Computed values

| crystal | space group | functional | ⟨F⟩_Ni (r²SCAN) [N/m] |
|---|---|---|---|
| orthorhombic Sc2NiAs | #38 | r²SCAN, harmonic | 78 |